Calculated properties

hydroxyl-covered wurtzite-type ZnO(0001) bearing 5.6 bridge-bonded OH groups per square nanometer, Br atom (in Br3Sn; bonded to Sn) of the adsorbed product of the step O-H* + SnBr4 → O-SnBr3* + HBr, coverage = 0.92/nm2 / r2SCAN ΔSCF on r2SCAN+rVV10 geometries (remark: not checked against measurements; the slab has an unscreened polarization field; the product may have lower forms) / ΔBE_initial(Br 3d5/2) vs. Br bonded to Sn in SnBr₄(g) -2.31 eV